Simulation summary

* α-ferric oxide: r²SCAN+U net magnetization μ_0M due to spin canting 3.1 mT
* MnCr2Te4 (Fd-3m): r²SCAN+rVV10 D_calc 5.90 g/cm³, E_coh per atom 3.49 eV/atom, DOS at the Fermi level 0.072 per eV per atom
* MgRu2Se5 (Cmc21, orthorhombic): r²SCAN+rVV10 cell volume per atom 18.9 Å3/atom
* TmFe2Te4 (P-3m1), (10-11) surface: DFT (r2SCAN) surface energy σ 0.26 J m-2
* Co2PdS4 (Imma): DFT (PBEsol) shear elastic modulus 52 GPa, Young's modulus E 139 GPa
* NiPd2 (I4/mmm, tetragonal): DFT (r2SCAN) D_calc 11.03 g/cm³, ΔE vs. competing phases 4 meV per atom, E_coh per atom 4.30 eV/atom, DOS at the Fermi level 0.84 per eV per atom
* MgCr(CO3)2 (P-1, triclinic): r²SCAN+U+rVV10 D_calc 2.69 g/cm³, ΔE vs. competing phases 154 meV per atom
* Zn2AlO2(AsO4) (Pbcm, orthorhombic): r²SCAN+rVV10 enthalpy of formation -2.03 eV/atom
* Ba2YBiO6 (R-3, rhombohedral): hybrid DFT (HSE06) computed energy gap 3.89 eV
* Y2MgSnO6 (P21/c), no spin: r²SCAN+U+rVV10 enthalpy of formation -3.20 eV/atom
* CaScCH (P63mc, hexagonal): DFT (r2SCAN) D_calc 2.55 g/cm³, E_coh per atom 4.48 eV/atom
* vanadium arsenide (P63/mmc, hexagonal): r²SCAN+rVV10 highest magnetic moment on any atom 1.53 μ_B, saturation magnetization 0.00 T, abs((N_↑ − N_↓)/(N_↑ + N_↓)) at EF 0.00 %, energy of the lowest non-ferromagnetic order relative to the ferromagnetic state -94 meV per magnetic atom
* KLaV2O6 (C2, monoclinic): r²SCAN+U enthalpy of formation -2.81 eV/atom
* FeCo3Ni3B3 (P63mc), (21-30) surface: DFT (PBEsol) surface energy σ 2.90 J m-2
* FeNbTe (F-43m, cubic): DFT (r2SCAN) B0 127 GPa
* CuGe2N3 (Cmc21, orthorhombic), non-spin-polarized: DFT (r2SCAN) enthalpy of formation -0.02 eV/atom
* LaCu2Au4 (C2/c): DFT (r2SCAN) enthalpy of formation -0.42 eV/atom
* beta-tellurium trioxide: diffusion Monte Carlo on cohesion (with LDA's fixed nodes, against r²SCAN) DMC correction to E_coh -0.38 eV/atom
* Zr8C4N3 (C2/m, monoclinic), (20-1) face: DFT (r2SCAN) surface energy σ 1.72 J m-2
* PtSiO4 (P21/c, monoclinic): DFT (r2SCAN) enthalpy of formation -1.72 eV/atom
* U4Co4GaAl (Pmmm, orthorhombic): DFT (r2SCAN) enthalpy of formation -0.15 eV/atom
* CuVO3 (R3c, rhombohedral): r²SCAN+U enthalpy of formation -1.73 eV/atom
* V2Pd3 (Immm, orthorhombic): DFT (r2SCAN) enthalpy of formation -0.28 eV/atom
* ZrWTe4 (C2/m, monoclinic): r²SCAN+rVV10 net spin moment 0.00 Bohr magnetons per atom
* MgNpRuO6 (P321, trigonal): DFT (r2SCAN) enthalpy of formation -2.38 eV/atom
* RhSiSb (P21, monoclinic): r²SCAN+rVV10 enthalpy of formation -0.51 eV/atom
* Cr2ReO6 (P42/mnm): r²SCAN+U shear elastic modulus 121 GPa, Young's modulus E 310 GPa
* MoAgAsS (P63mc): r²SCAN+rVV10 B0 104 GPa
* MnFe2Pd (Immm): DFT (r2SCAN) net spin moment 2.51 Bohr magnetons per atom
* BaB2C4 (Ama2, orthorhombic), (100) face: DFT (r2SCAN) surface energy σ 0.96 J m-2
* InNb3O6 (P-1, triclinic): DFT (r2SCAN) D_calc 5.83 g/cm³, ΔE vs. competing phases 68 meV per atom, E_coh per atom 6.32 eV/atom, DOS at the Fermi level 0.19 per eV per atom
* Ba3Sr6La6Al6Re4O35 (Immm, orthorhombic): hybrid DFT (HSE06) (remark: the magnetic order is undecided) net spin moment 0.00 Bohr magnetons per atom